Calculations on tetragonal Cr2In (I4/mmm, #139) with DFT-HSE06 yield a C13 of 118.7 GPa, a C33 of 245.3 GPa, a C44 of 117.5 GPa, a VRH Poisson's ratio of 0.240, a longitudinal sound velocity vl (polycrystalline) of 6.199 km/s and a polycrystalline shear wave velocity of 3.623 km/s.
Calculations on monoclinic K3NaTe4O10 (Pm, #6) with r2SCAN+D3(BJ) yield a calculated smallest valence-to-conduction band gap at the same k-point of 2.459 eV.
Calculations on orthorhombic Sc2Pd2AgAu (Amm2, #38) with r2SCAN+SOC yield a N(E) within ~0.2 eV of EF of 0.561 states/eV per atom.
Calculations on Ti2RhAl3 (P3m1) with DFT-PBEsol yield a bulk modulus B of 119 GPa.
Calculations on orthorhombic BaAg2SnS4 (I222, #23) with MACE-MPA-0 (machine-learned potential) yield a lowest ω_opt(Γ) (< 0 if imaginary) of 41.99 cm-1.
With DFT-PBEsol, we obtain for tetragonal HfW5Ga2 (P-4m2, #115) an isotropic shear modulus μ (Hill approximation) of 118.4 GPa, an isotropic Young's modulus in the Voigt–Reuss–Hill (VRH) scheme of 305.4 GPa, a C11 of 479.7 GPa, a C12 of 127.5 GPa, a C13 of 133.4 GPa and a C33 of 429.2 GPa.
With DFT-PBEsol, we obtain for tetragonal AgInTe2 (I-42d, #122) (+2.25% uniaxial deformation along [110]) a lowest ω_opt(Γ) (< 0 if imaginary) of 30.47 cm-1.
Experiment gives unstrained MgGeP2 (sphalerite, F-43m) a band gap of 2.0 eV. Calculations on tetragonal MgGeP2 (I-42d, #122) ([100], [001] shear strain component = +1.5%) with LC-ωPBE+SOC yield a calculated bandgap energy of 6.30 eV.